Within r2SCAN with HSE06 band edges, interstitial Ar in Al7BN8 [Cm] (an ordered alloy, in the growth that favours it most, with chemical potentials relative to the elements of 0 eV for Ar) (remark: a lower state may be missing; the guest may have taken a host atom's site; not checked against measurements) is found to have a formation energy with Fermi level at valence band top (charge +2) of 3.15 eV.

Within HSE, B incorporated on the Si sublattice paired with K in an interstitial position in alpha-quartz silicon(IV) oxide (lowest-energy configuration for each charge state) (remark: the supercell may bias an open shell's anisotropy; not checked against measurements) is found to have a slope of the formation energy with tensile biaxial strain in the (001) plane (charge +1, Fermi level at the valence band top) of -127 meV/%, a slope of the formation energy with tensile strain under uniaxial stress along [100] (charge +1, Fermi level at the valence band top, minimum over orientations) of -110 meV/% and a slope of the formation energy with tensile strain under uniaxial stress along [100] (charge +1, Fermi level at the valence band top, maximum over orientations) of 6 meV/%.